Simulation summary

Li<sub>2</sub>SnO<sub>3</sub> (No. 65), uniaxial [100] strain of -1.2% by HSE06+BSE -> E<sub>b</sub>^exc of the direct-exciton ground state 0.517 eV, lowest optically allowed excitonic transition energy 4.075 eV, RI at 589 nm (incl. excitons) 1.889
TaNb3Co4Ge4 (P-43m) by PBEsol -> modulus of rigidity (Hill average) 106.9 GPa, Young's modulus E in the Hill approximation 272.4 GPa, largest normal-mode wavenumber at the simulation cell's Brillouin-zone center 313.9 cm-1, enthalpy of mixing ΔH<sub>mix</sub> from the F-43m end members NbCoGe and TaCoGe -0.308 meV atom⁻¹, ν<sub>H</sub> 0.274, longitudinal sound speed in the polycrystalline material 6.136 km/s
Na<sub>2</sub>ScSbTe<sub>4</sub> (No. 10) by revTPSS -> electron band mass 0.19 m_0
ordered Hg<sub>0.5</sub>Zn<sub>0.5</sub>Te (No. 115), (001)-plane biaxial strain: +3% by evGW@r2SCAN -> calculated energy gap 0.93 eV